Computed values

[r2SCAN] NbAuAl₂ (101) [P4/mmm, No. 123]: surface energy σ = 1.93 J m-2
[r²SCAN+rVV10] Sn₃Te₂Se (101̄0) [P3̄m1, No. 164]: surface energy σ = 0.39 J m-2
[r²SCAN+rVV10] La₂ZnO₄ (110) [Cmce, No. 64]: surface energy σ = 1.21 J m-2
[r2SCAN] CaTm₂Se₄ (111) [P2/m, No. 10]: surface energy σ = 0.45 J m-2
[r2SCAN] WCo₃ (202̄3) [P6̄m2, No. 187]: surface energy σ = 2.20 J m-2
[r2SCAN] Sc5Cu2 [I4/mmm], (105) surface: surface energy σ = 1.37 J m-2
[r2SCAN] Hf6CoGa2 [P-62m], (21-30) surface, no spin: surface energy σ = 1.99 J m-2
[r²SCAN+U] ZnNi₁₅Si₈O₃₂ (110) [C2/m, No. 12]: surface energy σ = 1.80 J m-2
[r2SCAN] Ce3Au2Sb3 [P63/mmc], (10-12) surface: surface energy σ = 0.95 J m-2
[r2SCAN] Ba₂Ti₁₁O₂₄ (11̄0) [P1, No. 1]: surface energy σ = 0.65 J m-2
[r2SCAN] ZrTi₄N₆ (130) [Cmcm, No. 63]: surface energy σ = 1.61 J m-2
[r2SCAN] Zn₃₁SnO₁₆Se₁₆ (301̄) [C2, No. 5]: surface energy σ = 0.54 J m-2
[r2SCAN] η-carbide-type Zr₄Rh₂O (111): surface energy σ = 1.90 J m-2
[r2SCAN] Pr2Ir3Al [P63/mmc], (10-13) surface: surface energy σ = 1.60 J m-2
[r²SCAN+rVV10] AuCd7Sb16 [I222], (213) surface: surface energy σ = 0.46 J m-2
[r2SCAN] bismuth scandate (112̄0) [R3c, No. 161] (remark: perhaps lowered by a distortion): surface energy σ = 1.09 J m-2